free-standing (110) slab of monoclinic (P21/c) ZrO2 with 8 cation layers, after adsorption of 4 H2O per 39 Å² on each of the two surfaces by r2SCAN+rVV10 (remark: not checked against measurements) => mean d(M–O_3c) at the surface 2.09 Å, average Bader charge of 3-fold coordinated surface O -1.30 e, ⟨d_M–OH⟩ for 1-coordinate surface OH 2.15 Å, average Bader charge of surface OH bonded to 1 cation -0.70 e, mean surface M–(μ_2-OH) distance 2.18 Å, mean Bader charge of surface μ_2-OH -0.70 e
(11-20)-oriented α-AlF3, reaction Al* + 3 F* + HCl(g) → Al vacancy + AlF2Cl(g) + HF(g) at a top Al atom (originally bonded to 5 F), 1.39 nm^2 surface supercell by HSE06-D3(BJ)//r2SCAN+rVV10 (remark: r2SCAN+rVV10 missed its lab check on which materials etch) => overall reaction energy, normalized per atom removed 4.06 eV
V + Co system (two neutral atoms in free space), most stable electronic state found by scalar-relativistic r2SCAN => relative energy E_rel of the second-lowest vs. the lowest electronic configuration found at 1.5 Å 0.35 eV, relative energy E_rel of the second-lowest vs. the lowest electronic configuration found at 1.6 Å 0.32 eV, relative energy E_rel of the second-lowest vs. the lowest electronic configuration found at 1.8 Å 0.19 eV
A-type La2O3, Cu_La defect, global-minimum configuration found for each charge state by DD-r2SCAN (remark: not checked against measurements) => minimum principal component of the elastic dipole tensor, charge state -2, Fermi level at the valence band maximum (positive for expansion) 3.4 eV, intermediate principal component of the defect elastic dipole in charge state -2, Fermi energy at the valence-band maximum, positive for a defect that expands the host 5.1 eV, maximum eigenvalue of the elastic dipole tensor P_ij for q = -2 and E_F = E_VBM (positive = expansive) 5.9 eV
a-InGaZnO4 obtained at a quenching rate of 270 K ps⁻¹, O atom (neighbours Ga at 1.85 Å (which has 4 O), In at 2.11 Å (5 O), In at 2.13 Å (5 O); 2.42 Å from the defect) at an O vacancy (charge +2; the missing O was bonded to 1 In, 1 Ga and 2 Zn; nearest metals Ga at 2.2 Å, In at 2.4 Å, Zn at 2.7 Å, Zn at 2.9 Å and Ga at 3.3 Å) by LAK ΔSCF on r2SCAN geometries (remark: not checked against measurements; a learned potential made the glass; without the cell's charged background, about 0.2 eV higher per unit of positive charge) => XPS chemical shift ΔE_b of the O 1s level relative to its mean in the defect-free film 0.73 eV
4H-SiC in P63mc, F on C's site, 4H polytype, hexagonal (h) C site, neutral, 1 unpaired electron, F relaxed off the site, 1e20 defects/cm³, averaged over directions by r2SCAN + T-matrix and Boltzmann transport (remark: this method missed its lab check; leaves out scattering by the defect's spin or reorientation; may not be converged in the phonon mesh; rough, as a distortion around the defect is nearly unstable) => phonon heat conductivity at a temperature of 200 K 246 W/m-K, phonon heat conductivity at a temperature of 400 K 114 W/m-K, phonon heat conductivity at a temperature of 600 K 80.0 W/m-K
monoclinic HfO2(-111) hydroxylated to 2.3 bridged and 2.3 terminal OH groups/nm², surface Hf atom (bonded to 6 O; 1.9 Å below the surface's top heavy atom; one of 6 alike) by HSE06 ΔSCF on r2SCAN+rVV10 geometries (remark: its lab check passed, but had no case like this; its calibration, in a metal, may not carry over; less sure for a transition metal in a compound) => Hf 4f7/2 ionization potential (IP, relative to vacuum, aligned to one experimental line) 21.51 eV
substitutional Ca on the Al site at the 180° domain wall lying in the (21-30) plane of wurtzite AlN, IDB* inversion domain boundary, kinks every 2½ unit cells, wall step by motion of these kinks, defect charge -1, 1 defect per 82 Å² of wall by r2SCAN+rVV10 => smallest Ca bond length, most stable domain-wall configuration 2.18 Å, Ca Bader charge at the energetically favoured wall site 1.41 e, shortest calcium bond in the energetically preferred domain 2.19 Å, Bader atomic charge of Ca in the domain where it is most stable 1.41 e
reactant complex of the gas-phase reaction HfCp2Cl2 + HOSiH2OSiH2OH → Hf(OSiH2OSiH2OH)Cp2Cl + HCl, singlet; second reactant: a molecular model of a pair of neighbouring silanols; surface modeled: silica by ωB97X-D3(BJ) => scissile Hf–Cl bond distance 2.46 Å, Hf-Cl Mayer bond order (bond broken by the reaction) 0.81, scissile H–O bond distance 0.97 Å, H-O Mayer bond order (bond broken by the reaction) 0.88, Hf–O separation for the bond created by the reaction 3.97 Å, MBO(Hf–O) for the bond formed during the reaction 0.05
CH3CH2CH2* dissociation to CH3CH2CH* + H* on Si-terminated IrSi(011) (cell axes ordered b < a < c) by rev-vdW-DF2 (remark: not checked against measurements) => reaction energy relative to isolated adsorbed species, without coadsorbate interactions 0.49 eV
orthorhombic Si2ON2 in Cmc2_1, orthorhombic, B_N defect by r²SCAN => closest boron–oxygen distance, charge state +4 1.42 Å, off-center displacement of B (charge state +4) 1.73 Å, closest boron–nitrogen distance, charge state +3 1.39 Å, off-center displacement of B (charge state +3) 0.66 Å, closest boron–nitrogen distance, charge state +2 1.46 Å, off-center displacement of B (charge state +2) 0.53 Å
the aqueous cleavage of the Si-O bond of Si(OH)F2-OSiH3 (a cluster model of SiO2) by NH2OH (by its O), 3 further explicit waters, etchant at 1 mol/L, associative path by ωB97M-V/SMD//B3LYP-D4 (remark: this method missed its lab check) => largest free energy barrier at 25 °C measured from the reactants or any preceding on- or off-pathway minimum 64.0 kJ/mol, log10(k_Eyring/s⁻¹) per bond at 25 °C with 1 mol/L etchant 1.6, log10 of the bimolecular Eyring rate constant per bond (L mol⁻¹ s⁻¹, 25 °C, dilute limit) 2.8
V_O + 2 H near the a-Al2O3/a-In3GaZn2O8 interface, in the amorphous In3GaZn2O8, 6.7 Å away from interface 2 by HSE (remark: one site in one model; shallow levels aren't counted; the passivant doesn't stay bonded at the defect; the defect moves or rebonds away from this site) => equilibrium charge state over the entire bandgap of amorphous In3GaZn2O8 4 e
V_S–V_S (adjacent, opposite faces) in free-standing 1T-ZrS2 monolayer by r2SCAN+rVV10 (remark: depends on the cell's size; the same atoms are lower as another defect; not checked against measurements) => neutral-defect formation energy with μ_S from α-S 7.11 eV, energy of formation when neutral, zirconium-rich environment 1.91 eV, energy of formation when neutral, sulfur-rich environment 7.11 eV
polar orthorhombic (Pca21) ZrO2 with Ba on 3.12% of the cation sites and Ta on 6.25% of the cation sites, zero stress, single Zr29Ta2BaO64 SQS, single domain, axis 1 ∥ long axis, axis 3 ∥ P (fluorite reference) by r2SCAN+rVV10 => e33^clamped-ion 0.65 C m⁻², ionic contribution to the piezoelectric coefficient e33 -2.42 C m⁻², clamped-ion elastic stiffness C33 416 GPa
LaNi2Sn2 in P4/nmm, r2SCAN structure by HSE06 + Boltzmann transport with a constant mean free path (remark: the same calculation in r2SCAN missed its lab check) => ordinary low-field Hall coefficient R_H for B ∥ a at 295 K (negative for electrons) 1.87 ×10⁻¹⁰ m³/C, R_H (ordinary, B → 0, B ∥ c, T = 295 K, negative if electron-like) -0.545 ×10⁻¹⁰ m³/C, direction-averaged ordinary low-field Hall coefficient R_H at 295 K (negative for electrons) 1.07 ×10⁻¹⁰ m³/C
V_O + 2 H near the a-HfO2/a-InGaZn4O7 interface, in the amorphous InGaZn4O7, 1.8 Å away from interface 1 by r²SCAN (remark: one site in one model; the passivant doesn't stay bonded at the defect; this method missed its lab check) => oxygen-hydrogen bond length, charge state +4 1.010 Å, harmonic O-H stretch frequency at charge +4 2830 cm-1, anharmonic ν(O-H), q = +4 2312 cm-1, harmonic vibrational frequency of the O-D stretch, charge +4 2060 cm-1, ν_anh(O-D), charge +4 1799 cm-1
gas-phase oxidative-addition pathway from MoBr4 + SiH4 to MoH(SiH3)Br4 by ωB97X-D3(BJ) => atomic charge of Mo in the first reactant from Hirshfeld population analysis 0.49 e, internuclear distance of the reacting Si–H bond in the second reactant 1.48 Å, Mayer bond order (MBO) of the reactive Si–H bond in the second reactant 0.96, net atomic charge of Si in the second reactant from Hirshfeld analysis 0.29 e
gaseous SnClBr3, name: tribromochlorotin by CCSD(T)//ωB97X-D3(BJ) (remark: not checked against measurements) => ionization energy without geometry relaxation 11.09 eV, AIE 10.47 eV, vertical first electron affinity 1.48 eV, adiabatic EA 2.51 eV, E(neutral) − E(anion) at the anion's equilibrium geometry 3.46 eV
Mo at the coincidence interface of Ru(0001) with Ti-terminated TiN(111), one solute atom per 1.01 nm², matched at 16:13 surface cells, rotated by 13.9°, TiN strained by 0.3% and 0.3% by GGA-PBEsol (remark: not checked against measurements; an idealized interface, with no sites tried inside the TiN) => segregation energy at the preferred site with respect to the substitutional position in bulk Ru (negative = exothermic) -0.11 eV
HfZrO4 in Cmmm, Fe on Hf's site by HSE (remark: less sure for a partly filled d or f shell; a charge may not be stable; the host's gap may be too narrow; this method missed its lab check) => (+1/0) CTL above the VBM 0.51 eV, (+1/0) CTL below the CBM 4.80 eV, (0/-1) CTL above the VBM 0.72 eV, (0/-1) CTL below the CBM 4.60 eV
hcp-Ru/rock-salt-TaN/hcp-Ru stack with (0001) electrodes and an 7-atomic-layer, N-terminated TaN(111) barrier, films in order from the bottom, supercell of 4/3/4 surface cells, strained ≤ 0.3% to match, close-packed rows of each film at 30° then 30° to those of the film below by r²SCAN (remark: an idealized interface) => net sheet charge density of the lower Ru (Bader partitioning) 2.9 e/nm², net sheet charge density of the TaN (Bader partitioning) -5.9 e/nm², Bader charge per area on the upper Ru (positive = electron loss) 2.9 e/nm²
third saddle point on the path by which the HF2⁻ anion cleaves the Si–N bond of the silicon nitride model compound Si(OH)3-N(SiH3)2 in water, 3 further explicit waters, etchant at 1 mol/L, associative path; at this point: Si-N breaks by ωB97M-V/SMD//B3LYP-D4 => Wiberg index of the scissile Si–N bond to the leaving group 0.21, charge of the central Si in Knizia's intrinsic atomic orbital scheme 1.93 e, IAO charge on the leaving N -1.14 e
hexagonal MoP in P-6m2, hexagonal, freestanding (0001) thin film (t = 3.02 nm), 19 atomic layers thick, P-terminated top and bottom, current in the [11-20] direction at 300 K by PBEsol + non-self-consistent spin-orbit coupling on rescaled r2SCAN geometries (remark: not checked against measurements) => ballistic conductance per unit width at E − E_F = -0.2 eV 20.3 G₀/nm, ballistic conductance per unit width at E − E_F = -0.1 eV 20.8 G₀/nm, ballistic conductance per unit width at E − E_F = +0.1 eV 23.3 G₀/nm, ballistic conductance per unit width at E − E_F = +0.2 eV 22.4 G₀/nm